DFT results

DFT-r2SCAN gives the (110) surface of Sc2TiO5 (Cmcm) an E$_{vac}$ − E$_{VBM}$ of 6.4 eV.
r2SCAN+rVV10 predicts that the (100) face of BeHg$_3$Te$_4$ (P-43m) has an E$_{vac}$ − E$_{VBM}$ of 5.2 eV.
DFT-r2SCAN predicts that the (111) face of frankdicksonite (barium fluoride) has an E$_{vac}$ − E$_{VBM}$ of 7.6 eV.
r2SCAN+rVV10 predicts that the (011) face of lithium rhodanide (Pnma) has an E$_{vac}$ − E$_{VBM}$ of 6.3 eV.